bcc W(110) covered by LaPt2(110) was studied in r2SCAN+rVV10, where its interface separation energy equals 3.87 J/m², its minimum distance across the interface d_min equals 2.50 Å and its contact potential difference Φ(film) − Φ(substrate) equals -1.68 eV.

the Al2O3(11−20) (corundum structure)–Au(111) interface was studied in r2SCAN+rVV10 with HSE06 band edges, where its n-type Schottky barrier equals 3.44 eV. When Au on Al2O3 (amorphous) is measured, the Schottky barrier for electrons is 4.1 eV (ALD film on (100) Si, not crystallized, internal photoemission).

Within r2SCAN+rVV10, hexagonal Si3N4(10-10) covered by Ag2BaSnSe4(100) is found to have an interface separation energy of 1.09 J/m², a minimum distance across the interface d_min of 1.84 Å and a dipole-induced potential shift at the interface of -1.00 eV.

Within r2SCAN meta-GGA, a dilute alloy of Sb in Cu is found to have a concentration derivative of the stacking fault energy of -7.46 mJ/m² per at.%, a SFE of the solute-free matrix of 51.1 mJ/m² and a solute-induced volume change ΔV per solute atom of 11.6 Å^3.

Within r2SCAN+rVV10, LiTl(100) covered by PtSi(011) is found to have an interface separation energy of 1.90 J/m², a minimum distance across the interface d_min of 2.50 Å and a contact potential difference Φ(film) − Φ(substrate) of 2.29 eV.

Cu2GeS3(010) covered by Si(110) was studied in r2SCAN+rVV10, where its interface separation energy equals 2.37 J/m², its minimum distance across the interface d_min equals 2.22 Å and its dipole-induced potential shift at the interface equals -0.108 eV.

Within r2SCAN+rVV10 with HSE06 band edges, a film of MgO(100) on AlSb(110) is found to have a valence band offset ΔEv (positive if lower in the substrate) of -3.38 eV and a conduction band offset ΔEc (positive if lower in the substrate) of 1.76 eV.

Within r2SCAN+rVV10 with HSE06 band edges, Pm-3m TlBr(100) on I-4 Cu2ZnSnS4(001), fit 2 is found to have a valence band offset ΔEv (positive if lower in the substrate) of -0.627 eV and a conduction band offset ΔEc (positive if lower in the substrate) of -0.106 eV.

Fm-3m Au(100) on Im-3 IrAs3(100) was studied in r2SCAN+rVV10 with HSE06 band edges (remark: this method failed a lab check: a barrier's change between two metals on one substrate), where its n-type Schottky barrier equals 1.12 eV and its p-type Schottky barrier equals -0.389 eV.

Within r2SCAN+rVV10 with HSE06 band edges, a film of BiOF(001) on Ga2Se3(010) is found to have a valence band offset ΔEv (positive if lower in the substrate) of -2.74 eV and a conduction band offset ΔEc (positive if lower in the substrate) of -0.589 eV.

InGaAs2(100) [zincblende (110)] covered by SmSI(0001) was studied in r2SCAN+rVV10, where its interface separation energy equals 0.209 J/m², its minimum distance across the interface d_min equals 3.59 Å and its dipole-induced potential shift at the interface equals -0.342 eV.

Within r2SCAN+rVV10 with HSE06 band edges, P63mc AlN(0001)A on Pnnm InS(101) is found to have a valence band offset ΔEv (positive if lower in the substrate) of -1.33 eV and a conduction band offset ΔEc (positive if lower in the substrate) of 2.43 eV.